Simulation summary

We ran HSEsol on Zr$_2$FeNiSb$_2$ (I-42d) and found that its density ρ is 8.22 g/cc and its E$_{hull}$ (compound itself excluded from the hull) is 67 meV per atom.
We ran r2SCAN on SmNiO$_3$ (R-3c) and found that its density ρ is 7.98 g/cc, its E$_{hull}$ (compound itself excluded from the hull) is 14 meV per atom and its D(E$_F$) is 0.11 per eV per atom.
We ran r2SCAN on NdN (P6$_3$mc) and found that its density ρ is 6.57 g/cc and its E$_{hull}$ (compound itself excluded from the hull) is 64 meV per atom. In the lab, NdN (cubic, Fm-3m) shows a density of 7.69 g/cm³ (298 K).
When La$_3$MnN$_5$ (I4/mcm) is calculated with r2SCAN, the density ρ is 6.81 g/cc, the E$_{hull}$ (compound itself excluded from the hull) is -2 meV per atom, the E$_{coh}$ is 5.57 eV/atom and the D(E$_F$) is 0.36 per eV per atom.
We ran r2SCAN on GeN (Cmc2$_1$) and found that its density ρ is 4.84 g/cc, its E$_{hull}$ (compound itself excluded from the hull) is 95 meV per atom and its E$_{coh}$ is 4.38 eV/atom.
When Ta$_3$In$_5$Pb$_2$Bi$_5$ (P4/nmm) is calculated with PBEsol, the density ρ is 10.36 g/cc, the E$_{hull}$ (compound itself excluded from the hull) is 48 meV per atom and the D(E$_F$) is 0.52 per eV per atom.
When Ni2Ga2Ge2O9 (P-3c1) is calculated with r²SCAN+U, the density ρ is 6.32 g/cc and the E$_{hull}$ (compound itself excluded from the hull) is 68 meV per atom.
When LaAuPbO (P4/nmm) is calculated with optB86b-vdW, the density ρ is 8.68 g/cc, the E$_{hull}$ (compound itself excluded from the hull) is 170 meV per atom and the D(E$_F$) is 0.32 per eV per atom.
We ran r2SCAN on Hg$_2$Cd (Pnnm) and found that its density ρ is 11.73 g/cc, its E$_{coh}$ is 0.66 eV/atom and its D(E$_F$) is 0.256 per eV per atom.
When CdGeP$_2$ (Pna2$_1$) is calculated with r2SCAN, the density ρ is 4.56 g/cc and the E$_{coh}$ is 3.10 eV/atom. Experiment gives CdGeP2 (chalcopyrite, I-42d) a density of 4.48 g/cm³.
We ran r2SCAN on Ba$_3$Ta$_2$O$_7$ (I4/mmm) and found that its density ρ is 8.15 g/cc, its E$_{coh}$ is 6.58 eV/atom and its D(E$_F$) is 0.23 per eV per atom.
When RbNa2CoV2O8 (P-3m1) is calculated with r²SCAN+rVV10, the density ρ is 3.95 g/cc, the E$_{hull}$ (compound itself excluded from the hull) is 48 meV per atom and the E$_{coh}$ is 5.15 eV/atom.